Simulation summary

Task: estimate the DFT-r2SCAN result for a Ga atom (bonded to 4 O; to 5 O without the defect; 2.07 Å from the defect) at an O vacancy holding one H (charge -1; as H on metal; the missing O was bonded to 3 In and 1 Ga; nearest metals In at 1.9 Å, Ga at 2.1 Å, In at 2.1 Å, In at 2.6 Å and In at 3.3 Å) in non-crystalline In-Ga oxide of metal composition In:Ga = 2:1 (remark: not checked against measurements; a learned potential made the glass; the structure isn't a minimum in HSE06; it may ionize in a larger cell; metals trap two of the electrons, and in HSE06 such forms are almost never as stable as charge +1; without the cell's charged background, about 0.2 eV higher per unit of positive charge; with the core hole its sign may differ).
Answer: Ga 1s BE shift (initial state only) vs. mean Ga BE of the defect-free film 0.37 eV and initial-state Ga 1s core-level binding energy shift relative to the same atom in the defect-free structure 0.44 eV

Q: What does DFT-r2SCAN give for a Ga atom (bonded to 4 O; to 5 O without the defect; 2.05 Å from the defect) at an O vacancy (charge +2; the missing O was bonded to 3 Ga; nearest metals Ga at 1.6 Å, Ga at 2.1 Å, Ga at 2.2 Å, Ga at 3.1 Å and Ga at 3.3 Å) in Ga₂O₃ in the amorphous phase (remark: not checked against measurements; a learned potential made the glass; includes a lasting rearrangement of the glass; without the cell's charged background, about 0.2 eV higher per unit of positive charge; with the core hole its sign may differ)?
A: The Ga 1s BE shift (initial state only) vs. mean Ga BE of the defect-free film is 0.05 eV and the initial-state Ga 1s core-level binding energy shift relative to the same atom in the defect-free structure is 0.21 eV.

Task: estimate the DFT-r2SCAN result for a Ga atom (bonded to 4 O; 2.40 Å from the defect) at an O vacancy holding two H (charge +2; as one H on metal and a hydroxyl; the missing O was bonded to 2 Ga and 1 Zn; nearest metals Ga at 1.7 Å, Ga at 1.9 Å, Zn at 2.3 Å, Zn at 2.7 Å and Ga at 3.4 Å) in non-crystalline Ga-Zn oxide of metal composition Ga:Zn = 1:1 (remark: not checked against measurements; a learned potential made the glass; without the cell's charged background, about 0.2 eV higher per unit of positive charge; with the core hole its sign may differ).
Answer: Ga 1s BE shift (initial state only) vs. mean Ga BE of the defect-free film 0.75 eV and initial-state Ga 1s core-level binding energy shift relative to the same atom in the defect-free structure 0.53 eV

Task: estimate the DFT-r2SCAN result for a Ga atom (bonded to 4 O; 3.76 Å from the defect) at an O vacancy (charge 0; the missing O was bonded to 1 In and 2 Ga; nearest metals Ga at 1.5 Å, Ga at 1.7 Å, In at 2.7 Å, Ga at 3.3 Å and Zn at 3.6 Å) in amorphous In-Ga-Zn oxide (In:Ga:Zn = 3:2:1) (remark: not checked against measurements; a learned potential made the glass; with the core hole its sign may differ).
Answer: Ga 1s BE shift (initial state only) vs. mean Ga BE of the defect-free film -0.17 eV and initial-state Ga 1s core-level binding energy shift relative to the same atom in the defect-free structure -0.09 eV